{"formula": "Sr2TaSnO6", "sg": "P4/mmm", "xc": "r²SCAN", "ΔH_f [eV/atom]": -2.79}
{"formula": "Cd₃STeSe", "sg": "Pmm2, #25", "case": "1 + 1 superlattice", "xc": "RPBE", "remark": "doubtful: it includes the strain energy of another functional's geometry", "ΔH_f [eV/atom]": -0.53}
{"formula": "WGeSi", "sg": "I4mm, #107", "xc": "TPSS", "remark": "doubtful: it includes the strain energy of another functional's geometry", "ΔH_f [eV/atom]": -0.18}
{"formula": "LaPt₂AlSi", "sg": "P4/nmm, #129", "xc": "LDA", "remark": "doubtful: it includes the strain energy of another functional's geometry", "ΔH_f [eV/atom]": -1.10}
{"formula": "In₃AsSb₂", "sg": "P3m1, #156", "xc": "PET-OMAD-S (machine-learned potential)", "ΔH_f [eV/atom]": -0.10}
{"formula": "ceria (CeO₂)", "xc": "MACE-MPA-0+D3(BJ) (machine-learned potential)", "ΔH_f [eV/atom]": -3.68, "observed": "formation enthalpy -1088.7 kJ/mol (298 K)"}
{"formula": "ZnSnO₂", "sg": "P4mm, #99", "case": "1 + 1 superlattice", "xc": "PBE+D3(BJ)", "ΔH_f [eV/atom]": -1.15}
{"formula": "Y₆AlGaC₂", "sg": "Fm3̄m, #225", "case": "1 + 1 superlattice", "xc": "LDA", "ΔH_f [eV/atom]": -0.48}
{"formula": "NbMoSe₂S₂", "sg": "Cm, #8", "case": "1 + 1 superlattice", "xc": "optB88-vdW", "ΔH_f [eV/atom]": -0.96}
{"formula": "TiSeTe", "sg": "P3m1, #156", "xc": "PBE", "remark": "doubtful: it includes the strain energy of another functional's geometry", "ΔH_f [eV/atom]": -0.90}
{"formula": "LaYH₂O₄", "sg": "P1̄, #2", "case": "2 + 2 superlattice", "xc": "r²SCAN", "ΔH_f [eV/atom]": -2.85}
{"formula": "Y₄AlGaN₆", "sg": "P3̄m1, #164", "case": "2 + 2 superlattice", "xc": "PBE", "ΔH_f [eV/atom]": -1.21}
{"formula": "chalcopyrite AgAlTe₂", "xc": "MACE-MPA-0 (machine-learned potential)", "ΔH_f [eV/atom]": -0.39}
{"formula": "BaSrZrSnO₆", "sg": "P4mm, #99", "case": "1 + 1 superlattice", "xc": "LAK", "remark": "doubtful: it includes the strain energy of another functional's geometry", "ΔH_f [eV/atom]": -3.09}
{"formula": "Y₂Ag₂MgSn", "sg": "P3m1, #156", "case": "2 + 2 superlattice", "xc": "PBE", "ΔH_f [eV/atom]": -0.38}
{"formula": "Fe₄Co₂AgAu", "sg": "Pmmm, #47", "case": "1 + 1 superlattice", "xc": "PBE", "ΔH_f [eV/atom]": 0.16}
{"formula": "BaAsBr", "sg": "Cc", "xc": "PBEsol", "ΔH_f [eV/atom]": -1.05}
{"formula": "ZrTiTa2Si3Ge", "sg": "Pm", "case": "1 + 1 superlattice", "xc": "MS2", "remark": "doubtful: it includes the strain energy of another functional's geometry", "ΔH_f [eV/atom]": -0.30}
{"formula": "Na2MgGeO4", "sg": "C2/m", "xc": "SevenNet-0 (machine-learned potential)", "ΔH_f [eV/atom]": -1.98}
{"formula": "Cs₄PdPtC₄", "sg": "P3̄m1, #164", "case": "1 + 1 superlattice", "xc": "PET-MAD-S 1.6 (machine-learned potential)", "ΔH_f [eV/atom]": -0.15}
{"formula": "MgCdTe₂", "sg": "P4̄m2, #115", "xc": "PBEsol", "ΔH_f [eV/atom]": -0.60}
{"formula": "Li₂InAs", "sg": "P4/mmm, #123", "xc": "PBEsol", "ΔH_f [eV/atom]": -0.38}
{"formula": "TaNbCN", "sg": "Pmm2", "case": "1 + 1 superlattice", "xc": "PBE", "ΔH_f [eV/atom]": -0.71}
{"formula": "ZrSSe", "case": "2D form", "xc": "PET-MAD-S 1.6+D3(BJ) (machine-learned potential)", "ΔH_f [eV/atom]": -1.65}
{"formula": "Nb₃AsP₂", "sg": "Imm2, #44", "xc": "PBE", "ΔH_f [eV/atom]": -0.91}
{"formula": "Ta₄NbVN₆", "sg": "P6̄, #174", "case": "1 + 1 superlattice", "xc": "r²SCAN", "remark": "doubtful: it includes the strain energy of another functional's geometry", "ΔH_f [eV/atom]": -1.29}
{"formula": "HfTiSi₂C₄", "sg": "P3m1, #156", "case": "2 + 2 superlattice", "xc": "PBEsol", "ΔH_f [eV/atom]": -0.02}
{"formula": "HfZrNbN₃", "sg": "P3m1, #156", "xc": "PBEsol", "remark": "doubtful: it includes the strain energy of another functional's geometry", "ΔH_f [eV/atom]": -1.72}
{"formula": "Fe2SbTe", "sg": "P-6m2", "xc": "MACE-MPA-0 (machine-learned potential)", "ΔH_f [eV/atom]": 0.03}
{"formula": "Mg₂ZnCuO₄", "sg": "P6̄m2, #187", "case": "2 + 2 superlattice", "xc": "PBEsol", "ΔH_f [eV/atom]": -1.87}
{"formula": "ZrSnSe₂S₂", "sg": "Cmm2, #35", "case": "4 + 4 superlattice", "xc": "PBE", "remark": "doubtful: it includes the strain energy of another functional's geometry", "ΔH_f [eV/atom]": -0.73}
{"formula": "Nb₂HfCN₂", "sg": "I4/mmm, #139", "xc": "PBE", "ΔH_f [eV/atom]": -1.05}